According to PBEsol, PtRuGeSi in Pmc21 has a formation energy per atom of -0.6 eV/atom.
At the MACE-MPA-0 (machine-learned potential) level, tetragonal Cd3Sn2MgO6 in P4mm, no. 99 (remark: doubtful: it includes the strain energy of another functional's geometry) shows a formation energy per atom of -1.2 eV/atom.
At the PBE level, Zn3PbSn2P6 in P-4m2 shows a formation energy per atom of -0.1 eV/atom.
According to vdW-DF-C09, CuCoPtNi in Pmmm (remark: doubtful: it includes the strain energy of another functional's geometry) has a formation energy per atom of 0.0 eV/atom.
According to LDA, monoclinic PbSi5N8 in Pm, no. 6 has a formation energy per atom of -0.9 eV/atom.
At the vdW-DF-cx level, trigonal MgSn3Zn2O6 in P3m1, no. 156 shows a formation energy per atom of -1.5 eV/atom.
At the r2SCAN level, monoclinic HfMoO5 in C2/m, no. 12 (Cm-type order, 86% pairs of dissimilar atoms) shows a formation energy per atom of -2.7 eV/atom.
At the PBEsol level, tetragonal TaNbC2 in P4/mmm, no. 123 shows a formation energy per atom of -0.7 eV/atom.
At the MACE-MPA-0 (machine-learned potential) level, monoclinic In6Te7 in P2_1/m, no. 11 shows a formation energy per atom of -0.3 eV/atom.
According to PBEsol, orthorhombic Ti2WMoSi4 in Pmm2, no. 25 has a formation energy per atom of -0.4 eV/atom.
At the r2SCAN+rVV10 level, trigonal Ge2Y2Te5 in P-3m1, no. 164 (remark: doubtful: it includes the strain energy of another functional's geometry) shows a formation energy per atom of -0.9 eV/atom.
According to r2SCAN, monoclinic Ti2RuSeS2 in C2, no. 5 (remark: doubtful: it includes the strain energy of another functional's geometry) has a formation energy per atom of -1.0 eV/atom.
At the rev-vdW-DF2 level, trigonal PdWTe4 in P-3m1, no. 164 shows a formation energy per atom of 0.0 eV/atom.
At the SCAN level, tetragonal TlInAs2 in P4/mmm, no. 123 (remark: doubtful: it includes the strain energy of another functional's geometry) shows a formation energy per atom of 0.1 eV/atom.
According to PBE, ScAlO3 perovskite in Pnma (remark: doubtful: it includes the strain energy of another functional's geometry) has a formation energy per atom of -3.2 eV/atom.
At the PET-MAD-S 1.6 (machine-learned potential) level, tetragonal Sc3AlN4 in P4/mmm, no. 123 shows a formation energy per atom of -1.9 eV/atom.
At the PBE level, cubic Ba2LaNbO6 in Fm-3m, no. 225 (remark: doubtful: it includes the strain energy of another functional's geometry) shows a formation energy per atom of -3.1 eV/atom.
At the PBE level, hexagonal BaSrZr2S6 in P-6m2, no. 187 shows a formation energy per atom of -1.7 eV/atom.
According to LDA, tetragonal Sn3C2Ge in I-4m2, no. 119 has a formation energy per atom of 0.6 eV/atom.
According to LAK, orthorhombic Pb3HfZr2O9 in Cmmm, no. 65 (remark: doubtful: it includes the strain energy of another functional's geometry) has a formation energy per atom of -2.8 eV/atom.
As measured, LiNbO3 (R3c) has a formation enthalpy of -1338 kJ/mol. At the PBE level, ferroelectric LiNbO3 in R3c, no. 161 (initial structure: R3c) shows a formation energy per atom of -2.6 eV/atom.
According to PBEsol, hexagonal PtAg in P-6m2, no. 187 has a formation energy per atom of 0.0 eV/atom.
According to PET-OMAD-S+D3(BJ) (machine-learned potential), CdHgCl2Br2 in P21/m (P21/m order with 0% unlike pairs) has a formation energy per atom of -0.9 eV/atom.
In experiments on HfSiO4 (hafnon (zircon structure), I41/amd), the formation enthalpy is -2050.6 kJ/mol (298 K, drop solution calorimetry). At the PBE level, tetragonal HfSiO4 in P-4m2, no. 115 shows a formation energy per atom of -2.6 eV/atom.
According to LAK, V3WO8 in Cmmm (remark: doubtful: it includes the strain energy of another functional's geometry) has a formation energy per atom of -2.7 eV/atom.
According to PBEsol, tetragonal RbMgInP2 in P-4m2, no. 115 has a formation energy per atom of -0.4 eV/atom.
According to PBEsol, La2FeAlO6 in P4/mmm has a formation energy per atom of -3.0 eV/atom.
At the LDA level, tetragonal TiNbC2 in P4/mmm, no. 123 shows a formation energy per atom of -0.8 eV/atom.
According to PBEsol, PdCo in R-3m (remark: not the ground state) has a formation energy per atom of 0.2 eV/atom.
According to PBE, InGa2AlS6 in Cm has a formation energy per atom of -0.7 eV/atom.
At the PBEsol level, NaAgCl2 in P4/mmm shows a formation energy per atom of -1.1 eV/atom.
At the PBE level, orthorhombic CdIn2Se4 in Ama2, no. 40 shows a formation energy per atom of -0.6 eV/atom.